DFT results

According to DFT (LDA), SeO [Ama2] has a hole eff. mass (directional harmonic avg.) of 0.582 m_e.
At the PBEsol+D3(BJ) level, BaSb (barium antimonide) [C2/m] shows a N(E) within ~0.2 eV of EF of 0.248 states/eV per atom and a ⟨vF⟩ of 2.823 10⁵ m/s.
According to DFT (LDA), Ar [Fm-3m] (P = 2 GPa) (remark: doubtful: it includes the strain energy of another functional's geometry) has an enthalpy relative to the bcc phase of -11.89 meV atom⁻¹.
At the DFT (PBEsol) level, K4Na2SbBi [P-6m2] ([1-100] axis strained uniaxially by -2.4%) shows an atomic volume of 37.0 Å3/atom.
At the DFT (PBEsol) level, TaTiC [R3m] shows an atomic volume of 13.2 Å3/atom.
According to rVV10, CH7Ga3O [P-1] ((010)-plane biaxial strain: -3.6%, cell clamped out of plane) (remark: doubtful) has an effective mass of electrons of 1.13 m_e.
At the r2SCAN+SOC level, Y3Ag4Al2 intermetallic [C2/m] shows a heat of formation of -0.39 eV per atom.
According to mBEEF, LuSe3 (lutetium selenide) [Cmcm] has a N(E) within ~0.2 eV of EF of 0.162 states/eV per atom.